According to ωB97M-V//ωB97X-D3(BJ), the gas-phase dissociation YH(OEt)2⁺ → YH(OEt) + OEt⁺ (rearranged) (remark: not checked against measurements) has a dissociation energy at 0 K of 2.91 eV.